{"compound": "K8Ag2MoS8 (100)", "space_group": "P2/c, no. 13", "method": "r²SCAN", "IP [eV]": 3.60}
{"compound": "Tm2FeC4 (010)", "space_group": "Ibam, no. 72", "method": "r²SCAN", "remark": "4f levels left out", "IP [eV]": 2.49}
{"compound": "MgGaNOF6 (110)", "space_group": "Ima2, no. 46", "method": "r²SCAN", "IP [eV]": 8.56}
{"compound": "InCrF6 (01-12)", "space_group": "R-3, no. 148", "method": "r²SCAN", "IP [eV]": 7.72}